Calculated properties

## RbZn4(BO3)3 (space group P2/c)
r2SCAN results
K_0: 62 GPa

## NbSb2 (space group C2/m)
r2SCAN results
K_0: 103 GPa

## Ca3ScTe4 (calcium scandium telluride) (space group Cmmm)
r2SCAN+rVV10 results
K_0: 46 GPa

## intermetallic CaIr2Al9 (space group I41/amd)
r2SCAN results
K_0: 118 GPa

## intermetallic Mg3AgZn8 (space group R3m)
r2SCAN results
K_0: 81 GPa

## Pb2MnReO6 (lead manganese rhenium oxide) (space group I4mm)
r2SCAN+U results
K_0: 75 GPa

## La3SbI3 (space group I4132)
r2SCAN+rVV10 results
K_0: 32 GPa

## Zr8Ga4CN3 (space group P-3m1)
r2SCAN results
K_0: 150 GPa

## intermetallic Lu2Pd2Pb (space group P4/mbm)
r2SCAN results
K_0: 96 GPa

## Ta2PdS6 (tantalum palladium sulfide) (space group C2/m)
r2SCAN+rVV10 results
K_0: 49 GPa

## ZrW2O8 (zirconium tungsten oxide) (space group C2/m)
r2SCAN+rVV10 results
K_0: 34 GPa
lab value: ZrW2O8 (cubic, P213): bulk modulus = 72.5 GPa

## manganoquadratite (AgMnAsS3)
r2SCAN results
K_0: 49 GPa

## Ru2GaGe (ruthenium gallium germanide) (space group Fm-3m)
r2SCAN results
K_0: 232 GPa

## Y2CuGa2Ge (yttrium copper gallium germanide) (space group P-6m2)
r2SCAN results
K_0: 87 GPa

## intermetallic Sc5MgCu6 (space group Immm)
r2SCAN results
K_0: 90 GPa

## Pr2HfS5 (praseodymium hafnium sulfide) (space group Pnma)
r2SCAN results
K_0: 83 GPa